First-principles data

Calculations on a neutral fluorine-site vacancy (site 1 of 2) in BiCsF<sub>6</sub>Rb<sub>2</sub> (space group R3, #146) (40-atom supercell, elemental reference states) with PBEsol yield a formation energy of 5.10 eV.

Calculations on GdLa<sub>2</sub>O<sub>3</sub> (space group P-3m1, #164) with PBEsol (remark: without LO-TO splitting) yield a highest zone-center phonon of 364 cm-1.